Simulation summary

## Ba₃Pd₄Si₄ (space group Immm, orthorhombic)
r²SCAN results
remark: metallic, and in good metals electrons carry most of the heat
bulk modulus divided by modulus of rigidity: 2.67
longitudinal wave velocity: 4.22 km s⁻¹
transverse sound velocity: 2.11 km s⁻¹
average elastic wave velocity vm: 2.37 km s⁻¹
Debye temp.: 248 K
amorphous limit of the lattice thermal conductivity: 0.58 W/(m K)

## SrFe2Ga9 (space group P6/mmm)
r²SCAN results
remark: metallic, and in good metals electrons carry most of the heat
bulk modulus divided by modulus of rigidity: 1.50
longitudinal wave velocity: 4.79 km s⁻¹
transverse sound velocity: 2.84 km s⁻¹
average elastic wave velocity vm: 3.15 km s⁻¹
Debye temp.: 363 K
amorphous limit of the lattice thermal conductivity: 0.87 W/(m K)

## Ni₃AuP₈ (space group R3̄, rhombohedral)
r²SCAN results
remark: metallic, and in good metals electrons carry most of the heat
bulk modulus divided by modulus of rigidity: 1.46
longitudinal wave velocity: 6.85 km s⁻¹
transverse sound velocity: 4.10 km s⁻¹
average elastic wave velocity vm: 4.54 km s⁻¹
Debye temp.: 556 K
amorphous limit of the lattice thermal conductivity: 1.4 W/(m K)

## Ba3Ta2S8 (space group P2/m)
r²SCAN+rVV10 results
bulk modulus divided by modulus of rigidity: 2.39
longitudinal wave velocity: 3.76 km s⁻¹
transverse sound velocity: 1.95 km s⁻¹
average elastic wave velocity vm: 2.18 km s⁻¹
Debye temp.: 222 K
amorphous limit of the lattice thermal conductivity: 0.50 W/(m K)

## CdSnAsP (space group I2₁2₁2₁, orthorhombic)
r²SCAN+rVV10 results
bulk modulus divided by modulus of rigidity: 2.22
longitudinal wave velocity: 4.35 km s⁻¹
transverse sound velocity: 2.31 km s⁻¹
average elastic wave velocity vm: 2.58 km s⁻¹
Debye temp.: 257 K
amorphous limit of the lattice thermal conductivity: 0.56 W/(m K)

## CrCo4Al5 (space group P4/mmm)
r²SCAN results
remark: metallic, and in good metals electrons carry most of the heat
bulk modulus divided by modulus of rigidity: 1.35
longitudinal wave velocity: 7.15 km s⁻¹
transverse sound velocity: 4.36 km s⁻¹
average elastic wave velocity vm: 4.82 km s⁻¹
Debye temp.: 626 K
amorphous limit of the lattice thermal conductivity: 1.7 W/(m K)

## GaVO3 (space group P21/m)
r²SCAN+U results
bulk modulus divided by modulus of rigidity: 1.88
longitudinal wave velocity: 6.26 km s⁻¹
transverse sound velocity: 3.49 km s⁻¹
average elastic wave velocity vm: 3.88 km s⁻¹
Debye temp.: 514 K
amorphous limit of the lattice thermal conductivity: 1.5 W/(m K)

## Ca2ScVO6 (space group P21/c)
r²SCAN results
bulk modulus divided by modulus of rigidity: 1.79
longitudinal wave velocity: 8.76 km s⁻¹
transverse sound velocity: 4.96 km s⁻¹
average elastic wave velocity vm: 5.51 km s⁻¹
Debye temp.: 730 K
amorphous limit of the lattice thermal conductivity: 2.1 W/(m K)

## Sc₃Cu₈In (space group P3m1, trigonal)
r²SCAN results
remark: metallic, and in good metals electrons carry most of the heat
bulk modulus divided by modulus of rigidity: 2.46
longitudinal wave velocity: 5.08 km s⁻¹
transverse sound velocity: 2.61 km s⁻¹
average elastic wave velocity vm: 2.92 km s⁻¹
Debye temp.: 355 K
amorphous limit of the lattice thermal conductivity: 0.96 W/(m K)

## Pt₂TiSi (space group Cmcm, orthorhombic)
r²SCAN results
remark: metallic, and in good metals electrons carry most of the heat
bulk modulus divided by modulus of rigidity: 2.91
longitudinal wave velocity: 4.99 km s⁻¹
transverse sound velocity: 2.42 km s⁻¹
average elastic wave velocity vm: 2.72 km s⁻¹
Debye temp.: 329 K
amorphous limit of the lattice thermal conductivity: 0.90 W/(m K)

## Sc2BiTe (space group R3m)
r²SCAN+rVV10 results
remark: metallic, and in good metals electrons carry most of the heat
bulk modulus divided by modulus of rigidity: 1.83
longitudinal wave velocity: 4.09 km s⁻¹
transverse sound velocity: 2.30 km s⁻¹
average elastic wave velocity vm: 2.56 km s⁻¹
Debye temp.: 256 K
amorphous limit of the lattice thermal conductivity: 0.55 W/(m K)

## VCo₆Ga (space group P4/mmm, tetragonal)
r²SCAN results
remark: metallic, and in good metals electrons carry most of the heat
bulk modulus divided by modulus of rigidity: 1.73
longitudinal wave velocity: 5.43 km s⁻¹
transverse sound velocity: 3.10 km s⁻¹
average elastic wave velocity vm: 3.45 km s⁻¹
Debye temp.: 457 K
amorphous limit of the lattice thermal conductivity: 1.3 W/(m K)

## MoCrAs4 (space group Cm)
r²SCAN results
remark: metallic, and in good metals electrons carry most of the heat
bulk modulus divided by modulus of rigidity: 1.30
longitudinal wave velocity: 5.48 km s⁻¹
transverse sound velocity: 3.37 km s⁻¹
average elastic wave velocity vm: 3.72 km s⁻¹
Debye temp.: 433 K
amorphous limit of the lattice thermal conductivity: 1.0 W/(m K)

## La₂Rh₂Ga (space group Immm, orthorhombic)
r²SCAN results
remark: metallic, and in good metals electrons carry most of the heat
bulk modulus divided by modulus of rigidity: 4.46
longitudinal wave velocity: 3.81 km s⁻¹
transverse sound velocity: 1.58 km s⁻¹
average elastic wave velocity vm: 1.79 km s⁻¹
Debye temp.: 190 K
amorphous limit of the lattice thermal conductivity: 0.49 W/(m K)

## Ca2Cu3P4 (space group Ibam)
r²SCAN results
remark: metallic, and in good metals electrons carry most of the heat
bulk modulus divided by modulus of rigidity: 1.53
longitudinal wave velocity: 6.08 km s⁻¹
transverse sound velocity: 3.59 km s⁻¹
average elastic wave velocity vm: 3.98 km s⁻¹
Debye temp.: 464 K
amorphous limit of the lattice thermal conductivity: 1.1 W/(m K)

## BaSe₂O₅ (space group P2₁/c, monoclinic)
r²SCAN results
bulk modulus divided by modulus of rigidity: 1.88
longitudinal wave velocity: 3.73 km s⁻¹
transverse sound velocity: 2.08 km s⁻¹
average elastic wave velocity vm: 2.31 km s⁻¹
Debye temp.: 271 K
amorphous limit of the lattice thermal conductivity: 0.68 W/(m K)

## C₄H₁₈Cl₆Hg₃N₂O₂S₂ (space group P1̄, triclinic)
r²SCAN+rVV10 results
bulk modulus divided by modulus of rigidity: 2.58
longitudinal wave velocity: 3.22 km s⁻¹
transverse sound velocity: 1.63 km s⁻¹
average elastic wave velocity vm: 1.82 km s⁻¹
Debye temp.: 234 K
amorphous limit of the lattice thermal conductivity: 0.67 W/(m K)

## Zr₆ZnGa (space group P4/mmm, tetragonal)
r²SCAN results
remark: metallic, and in good metals electrons carry most of the heat
bulk modulus divided by modulus of rigidity: 1.92
longitudinal wave velocity: 4.95 km s⁻¹
transverse sound velocity: 2.75 km s⁻¹
average elastic wave velocity vm: 3.06 km s⁻¹
Debye temp.: 333 K
amorphous limit of the lattice thermal conductivity: 0.78 W/(m K)

## BaLa₂Ti₃O₁₀ (space group Cmcm, orthorhombic)
r²SCAN results
bulk modulus divided by modulus of rigidity: 1.99
longitudinal wave velocity: 6.43 km s⁻¹
transverse sound velocity: 3.53 km s⁻¹
average elastic wave velocity vm: 3.93 km s⁻¹
Debye temp.: 494 K
amorphous limit of the lattice thermal conductivity: 1.3 W/(m K)

## BaZn₆Si₂ (space group P4/mmm, tetragonal)
r²SCAN results
remark: metallic, and in good metals electrons carry most of the heat
bulk modulus divided by modulus of rigidity: 1.57
longitudinal wave velocity: 4.26 km s⁻¹
transverse sound velocity: 2.50 km s⁻¹
average elastic wave velocity vm: 2.77 km s⁻¹
Debye temp.: 315 K
amorphous limit of the lattice thermal conductivity: 0.75 W/(m K)

## Ta₆PtGa (space group Pm3̄, cubic)
r²SCAN results
remark: metallic, and in good metals electrons carry most of the heat
bulk modulus divided by modulus of rigidity: 2.18
longitudinal wave velocity: 4.64 km s⁻¹
transverse sound velocity: 2.48 km s⁻¹
average elastic wave velocity vm: 2.77 km s⁻¹
Debye temp.: 319 K
amorphous limit of the lattice thermal conductivity: 0.80 W/(m K)

## Na4CrSbO6 (space group C2)
r²SCAN+U results
bulk modulus divided by modulus of rigidity: 1.49
longitudinal wave velocity: 6.62 km s⁻¹
transverse sound velocity: 3.94 km s⁻¹
average elastic wave velocity vm: 4.36 km s⁻¹
Debye temp.: 580 K
amorphous limit of the lattice thermal conductivity: 1.6 W/(m K)

## BaZnSi₃O₈ (space group P1̄, triclinic)
r²SCAN results
bulk modulus divided by modulus of rigidity: 2.55
longitudinal wave velocity: 5.87 km s⁻¹
transverse sound velocity: 2.98 km s⁻¹
average elastic wave velocity vm: 3.34 km s⁻¹
Debye temp.: 407 K
amorphous limit of the lattice thermal conductivity: 1.1 W/(m K)

## Zr₄In (space group Imma, orthorhombic)
r²SCAN results
remark: metallic, and in good metals electrons carry most of the heat
bulk modulus divided by modulus of rigidity: 2.81
longitudinal wave velocity: 4.46 km s⁻¹
transverse sound velocity: 2.19 km s⁻¹
average elastic wave velocity vm: 2.46 km s⁻¹
Debye temp.: 260 K
amorphous limit of the lattice thermal conductivity: 0.62 W/(m K)

## Ba₆Ge₅N₂ (space group Pmmn, orthorhombic)
r²SCAN results
remark: metallic, and in good metals electrons carry most of the heat
bulk modulus divided by modulus of rigidity: 1.70
longitudinal wave velocity: 3.66 km s⁻¹
transverse sound velocity: 2.10 km s⁻¹
average elastic wave velocity vm: 2.33 km s⁻¹
Debye temp.: 225 K
amorphous limit of the lattice thermal conductivity: 0.46 W/(m K)

## Mg₂Ir₃Al₉ (space group Cmcm, orthorhombic)
r²SCAN results
remark: metallic, and in good metals electrons carry most of the heat
bulk modulus divided by modulus of rigidity: 4.71
longitudinal wave velocity: 5.03 km s⁻¹
transverse sound velocity: 2.05 km s⁻¹
average elastic wave velocity vm: 2.32 km s⁻¹
Debye temp.: 274 K
amorphous limit of the lattice thermal conductivity: 0.80 W/(m K)

## AlTiW2O8 (space group P-1)
r²SCAN+U results
bulk modulus divided by modulus of rigidity: 2.38
longitudinal wave velocity: 6.94 km s⁻¹
transverse sound velocity: 3.60 km s⁻¹
average elastic wave velocity vm: 4.03 km s⁻¹
Debye temp.: 548 K
amorphous limit of the lattice thermal conductivity: 1.6 W/(m K)

## CrFeAs (space group F-43m)
r²SCAN results
remark: metallic, and in good metals electrons carry most of the heat
bulk modulus divided by modulus of rigidity: 1.51
longitudinal wave velocity: 4.59 km s⁻¹
transverse sound velocity: 2.73 km s⁻¹
average elastic wave velocity vm: 3.02 km s⁻¹
Debye temp.: 363 K
amorphous limit of the lattice thermal conductivity: 0.91 W/(m K)

## Sr2CaAu (space group Cmcm)
r²SCAN results
remark: metallic, and in good metals electrons carry most of the heat
bulk modulus divided by modulus of rigidity: 3.11
longitudinal wave velocity: 2.54 km s⁻¹
transverse sound velocity: 1.21 km s⁻¹
average elastic wave velocity vm: 1.36 km s⁻¹
Debye temp.: 119 K
amorphous limit of the lattice thermal conductivity: 0.24 W/(m K)

## Zn₃ScGaO₆ (space group R3m, rhombohedral)
r²SCAN results
bulk modulus divided by modulus of rigidity: 2.96
longitudinal wave velocity: 6.81 km s⁻¹
transverse sound velocity: 3.29 km s⁻¹
average elastic wave velocity vm: 3.70 km s⁻¹
Debye temp.: 488 K
amorphous limit of the lattice thermal conductivity: 1.5 W/(m K)

## BaWTeO₅F₂ (space group P2₁/c, monoclinic)
r²SCAN results
bulk modulus divided by modulus of rigidity: 2.04
longitudinal wave velocity: 3.45 km s⁻¹
transverse sound velocity: 1.88 km s⁻¹
average elastic wave velocity vm: 2.10 km s⁻¹
Debye temp.: 252 K
amorphous limit of the lattice thermal conductivity: 0.65 W/(m K)

## Pt₁₂In₃Sn (space group P4/mmm, tetragonal)
r²SCAN results
remark: metallic, and in good metals electrons carry most of the heat
bulk modulus divided by modulus of rigidity: 3.20
longitudinal wave velocity: 4.17 km s⁻¹
transverse sound velocity: 1.96 km s⁻¹
average elastic wave velocity vm: 2.20 km s⁻¹
Debye temp.: 259 K
amorphous limit of the lattice thermal conductivity: 0.70 W/(m K)